Simulation summary

Crystal	System	Method	Remark	Result
amorphous SiO2 with a free OH coverage of 1.4 per nm²	ligand transfer O* + Hhfac → O-H* + hfac*, which hands hfac to a top Si atom (originally bonded to 4 O), 1.45 nm² cell	ωB97M-V//r2SCAN+rVV10	not checked against measurements; one patch of a glass that a learned potential made; the site is in a strained three-membered ring; the surface is metastable, as it has a lower form	binding energy of the reactant on the surface before reaction (negative if bound) -0.99 eV
amorphous In-Ga-Zn oxide (In:Ga:Zn = 5:1:6)	Zn atom (bonded to 4 O; 3.18 Å from the defect) at interstitial H (charge -1; as H on metal; nearest metals Zn at 1.9 Å, In at 2.0 Å, In at 2.2 Å, Zn at 3.2 Å and Ga at 3.3 Å)	LAK on r2SCAN geometries	such values missed their lab check; a learned potential made the glass; usually not the lowest form at this charge	QCC C_Q for Zn-67 -26.3 MHz
amorphous indium gallium oxide with an atomic In:Ga ratio of 1:2	Ga atom (bonded to 5 O; to 6 O without the defect; 3.03 Å from the defect) at interstitial H (charge -1; as a hydroxyl; nearest metals Ga at 2.4 Å, In at 2.5 Å, In at 2.8 Å, Ga at 2.9 Å and Ga at 3.0 Å)	LAK on r2SCAN geometries	such values missed their lab check; a learned potential made the glass; it may ionize in a larger cell; metals trap two of the electrons, and in HSE06 such forms are almost never as stable as charge +1	quadrupole interaction constant C_Q of the ⁷¹Ga nucleus 18.0 MHz
SiH4 adsorbed on bare C(100)-(2×1), symmetric-dimer reconstruction	coverage 0.99 per nm², intact	r2SCAN+rVV10	a lower magnetic state wasn't used; at best metastable, as a reacted form is lower in r2SCAN+rVV10	E_def,surf 0.00 eV; adsorbate preparation energy 0.00 eV; interaction energy between the deformed adsorbate and the deformed surface -0.26 eV; nonlocal dispersion component of E_ads -0.18 eV; ΔZPVE upon adsorption 0.03 eV; highest adsorbate harmonic frequency 2238 1/cm
amorphous In-Ga-Zn-O (In:Ga:Zn = 1:1:4)	12 In atoms, defect-free, quenched sample 4	HSE06 on r2SCAN geometries	such values missed their lab check, which had only other elements; a learned potential made the glass	avg. ¹¹⁵In QCC magnitude (C_Q, all sites) 214 MHz; ¹¹⁵In QCC C_Q (mean magnitude over the 5 atoms with an oxygen coordination number of 5) 237 MHz; ¹¹⁵In QCC C_Q (mean magnitude over the 7 atoms with an oxygen coordination number of 6) 197 MHz
bare Mo(110)	N atom (in C5H15N2Si; bonded to 2 C and Si, and to Mo of the surface) of reacted SiMe2(NMe2)2 (split into C5H15N2Si (on Mo) and CH3 (on Mo)), coverage 0.89 per nm²	RPBE ΔSCF on r2SCAN+rVV10 geometries	not checked against measurements; other products may be lower	N 1s XPS chemical shift vs. N bonded to 2 C and Si in BDMADMS vapor with the adsorbate-free surface's work function added -0.05 eV
Ca-doped wurtzite ZnO with Ca on 41.7% of cation sites	stress-free, one quasi-random Zn28Ca20O48 cell, single domain	HSE	not checked against measurements	elastic stiffness constant C11 154 GPa; elastic stiffness constant C12 98 GPa; elastic stiffness constant C13 91 GPa; elastic stiffness constant C33 96 GPa; elastic stiffness constant C44 38 GPa
interstitial H in amorphous In-Ga oxide (In:Ga = 3:1)	180-atom sample no. 7, Fermi level at the conduction band minimum, against ½H2	HSE	a learned potential made the glass; not checked against measurements	formation energy E^f[X^q] of the lowest-energy site, q = +1 -1.28 eV; energy of formation at the most favourable site (charge -1, only the hydride included at -1) 1.04 eV